Computed values

Formula	Space group	Case	lab value	Functional	Remark	Result
CsKIn2Pb2	P4mm	+3.38% shear strain between [100] and [001]	-	HSE06	without LO-TO splitting	highest Γ-point phonon frequency 126 cm-1
Mo1 Nb2 Ta1	Immm	-	-	HSE12s	-	calculated E_gap 0.00 eV
Ag2ZnSiSTe3	Cm	-	-	PBEsol	-	G_VRH 17.16 GPa; VRH Young's modulus 46.49 GPa; frequency of the highest optical mode at Γ in the computed cell 428.7 cm-1; Poisson's ratio (Voigt–Reuss–Hill average) 0.354; polycrystalline longitudinal sound velocity 3.663 km s⁻¹; polycrystalline shear wave velocity 1.741 km s⁻¹
B2 Ga1 Sb3	P3m1	-	-	LDA	-	cell volume per atom 20.7 Å³ per atom
Co3Ge	Pm-3m	-	-	LDA	doubtful	cell volume per atom 10.5 Å³ per atom
Cd1 Hg1 S1 Se3 Zn2	Cm	under biaxial strain of +0.75% in the (001) plane	-	r2SCAN	-	strain energy 0.659 meV/atom; average in-plane stress (tensile positive) 0.562 GPa
In2S3	Imm2	-	In2S3 (β, I41/amd): electronic permittivity 6.5 (300 K, n-type); In2S3 (γ, P-3m1): refractive index 2.84 (300 K, Sb-doped)	PBEsol	doubtful	orientationally averaged electronic relative permittivity ε_r,∞ 6.551; orientationally averaged refractive index in the long-wavelength limit 2.560
Mo1 N1 V1	P3m1	-	-	HSE06	-	calculated E_gap 0.00 eV